When an O atom (bonded to 2 Ga and 1 Zn; 2.88 Å from the defect) at an O vacancy holding two H (charge +2; as one H on metal and a hydroxyl; the missing O was bonded to 2 In and 1 Ga; nearest metals Ga at 1.8 Å, In at 2.3 Å, In at 2.4 Å, Ga at 3.2 Å and In at 3.4 Å) in InGaZnO$_4$ in a low-density amorphous state at 5.24 g/cm³ is calculated with r2SCAN meta-GGA (remark: not checked against measurements; a learned potential made the glass; without the cell's charged background, about 0.2 eV higher per unit of positive charge; with the core hole its sign may differ), the initial-state chemical shift of the O 1s binding energy from its mean in the defect-free film is -0.07 eV and the defect-induced initial-state shift in the O 1s binding energy of the same atom is 0.48 eV.

When bis(cyclopentadienyl)dimethylhafnium adsorbed on a full inhibitor layer of butylphosphonic acid (bound by BuPO3H2 + OH* → PC4H10O3* + H2O; 3.4 per nm²), less one molecule per cell, on amorphous SiO$_2$ with 4.1 OH/nm² (1.45 nm² surface unit cell) is calculated with HSE06-D3(BJ)//r2SCAN+rVV10 (remark: not checked against measurements; one patch of a glass that a learned potential made; the slab has a lower form), the adsorption energy for molecular (undissociated) adsorption, negative if favourable is -0.91 eV.

We ran r2SCAN+rVV10 on the reaction [C6H4N3]* + Hf(NMe2)4 → NMe2* + [C6H4N3]Hf(NMe2)3* (Hf(NMe2)4 = tetrakis(dimethylamido)hafnium) at a full inhibitor layer of benzotriazole (bound by benzotriazole → C6H4N3* + ½ H2; 4.7 per nm²), less one molecule per cell, on bare copper(111) (1.48 nm² surface unit cell) (remark: an unconfirmed saddle) and found that its net Bader charge of the reacting Cu atom at the TS is 0.63 e and its net Bader charge of the reacting Hf atom at the TS is 2.46 e.

We ran RPBE//rev-vdW-DF2 on SiCl$_2$F$_2$ on Si-terminated CoSi$_2$(111) (remark: the same calculation in rev-vdW-DF2 missed its lab check) and found that its adsorption energy (negative values indicate binding) is 0.17 eV and its E$_f$ (vs. HF(g), SiH$_4$(g), HCl(g), H$_2$(g)) is -3.52 eV.

We ran ωB97X-D3(BJ) on gaseous Zr(MeCp)2Me (name: methylbis(methylcyclopentadienyl)zirconium) and found that its vibrational zero-point energy is 7.068 eV.

When gaseous Ru(CO)2(PMe3)⁺ (doublet, cation of: dicarbonyl(trimethylphosphine)ruthenium) is calculated with ωB97X-D3(BJ), the minimum Ru–C distance between central atom and ligand is 1.835 Å, the max. central atom-ligand distance d(Ru-C) is 2.005 Å, the Ru–P interatomic distance is 2.362 Å, the angle subtended at Ru by two C atoms is 92 deg, the C-Ru-P bond angle (min.) is 88 deg and the widest C–Ru–P angle is 180 deg.

When the reaction Si2H6* → SiH3SiH2* + H* on Mo(110) precovered with 10.7 Si per nm² (1.12 nm² cell) is calculated with rev-vdW-DF2 (remark: this method missed its lab check on clean surfaces' barriers), the reaction barrier measured from the adsorbed reactant is 0.17 eV, the reverse E$_a$ relative to isolated adsorbed products is 1.29 eV and the energy of the activated complex relative to the reactant in the gas phase is -0.23 eV.

We ran HSE06 hybrid DFT on three-coordinated Si defect (2 × Si, 1 × O neighbors) near the interface of Si(001) with a SiO$_2$/HfO$_2$ stack, SiO$_2$ next to the Si (0.5 Å into the Si from interface 4, the lower (001) face of Si against SiO2, total charge 0, reaction: Si• + H2O → Si-OH + H) (remark: one path at one site in one model; the released atom ends up bonded, not free; not checked against measurements) and found that its E$_{TS}$ − E(DB⁰) − E(H$_2$O, gas) is 0.34 eV and its energy of the final state with respect to the neutral dangling bond plus free H$_2$O is -1.27 eV.

When an arsenic substitutional adjacent to nitrogen in an interstitial position in diamond cubic silicon [No. 227] (ground-state structure at each charge state q) is calculated with DD-r2SCAN, the defect relaxation volume for q = 0 is 10.4 Å³, the (dE_f/dε_∥)_min over orientations, (001) biaxial strain, tension positive, q = 0 is -113 meV/%, the max. slope of formation energy vs. (001) biaxial tensile strain across orientational variants of the defect, charge 0 is -19 meV/%, the minimum ∂E$_{form}$/∂ε over orientations, uniaxial tension along [110] with lateral relaxation, charge state 0 is -99 meV/% and the strain sensitivity of the defect formation energy under [110] uniaxial tensile stress, signed maximum over orientations (q = 0) is 15 meV/%.

When P in place of one Ru atom 2.3 Å below the stepped Ru(10-15) surface is calculated with r2SCAN+rVV10 on rescaled rev-vdW-DF2 geometries (remark: the same calculation in rev-vdW-DF2 missed its lab check on pure metals), the E$_{form}$(P_Ru) with respect to PH$_3$(g) − 3/2 H$_2$(g) and solid Ru is -0.32 eV and the ΔE$_{seg}$ (this site minus the equivalent site at 3.9 Å depth) is -0.68 eV.

We ran RPBE//rev-vdW-DF2 on *AlHI → *AlH + *I on the Al/Sc-terminated Al$_3$Sc(111) facet and found that its reaction barrier measured from the adsorbed reactant is 0.23 eV.

We ran PBEsol on HSE06 geometries on a carbon-for-silicon substitution adjacent to a silicon monovacancy in zinc-blende GeSi (an ordered alloy, charge +1, spin 1/2, about Cs symmetry, nucleus: Si with 4 Ge at 2.39 to 2.47 Å, 2.47 Å from the atom with the most spin, mean of 2 alike) (remark: sensitive to the k-mesh; the isotropic part lacks core polarization) and found that its ²⁹Si isotropic hf coupling (A$_{xx}$ + A$_{yy}$ + A$_{zz}$)/3 is -12.5 MHz and its anisotropic ²⁹Si hyperfine constant b (A∥ = a + 2b) is -2.73 MHz.

We ran ωB97M(2)//PBE0-D3(BJ) on the gas-phase reaction CrO2(OtBu)2 → CrO2(OH)(OtBu) + Me2C=CH2 (remark: not checked against measurements) and found that its ΔH$_{rxn}$ at 298 K is 89.7 kJ/mol.

We ran DFT (PBEsol) on Zr5CuSn3 [P63/mcm] (r2SCAN structure) and found that its resistivity–mean free path product for transport along a, constant-λ approximation is 36.2 ×10⁻¹⁶ Ω m², its ρ₀λ product along c (constant mean free path approximation) is 10.7 ×10⁻¹⁶ Ω m² and its ρ·λ (constant-MFP model, with ρ taken as 3/Tr σ) is 20.2 ×10⁻¹⁶ Ω m².

When copper at the coincidence-lattice interface of molybdenum (110) with the tantalum-terminated (0001) face of WC-type TaN (most compressed Mo site, solute density 1/1.05 nm⁻², coincidence cell 15:14, twist 0.4°, ε(TaN) = 1.4%, -0.7%) is calculated with r2SCAN meta-GGA (remark: not checked against measurements; an idealized interface, with no sites tried inside the TaN), the segregation energy ΔE$_{seg}$ from a bulk Mo substitutional site (negative if bound) is 0.25 eV.

We ran r2SCAN meta-GGA on the interstitial N-N pair in cubic Ir (iridium) [No. 225] (separated by 2.71 Å, 1 host atom adjacent to both, 4 Ir around each N, 108-site supercell) (remark: not checked against measurements; the interaction reaches far, so further shells and periodic images may matter) and found that its binding energy of the complex (positive if association is favoured) is -0.169 eV.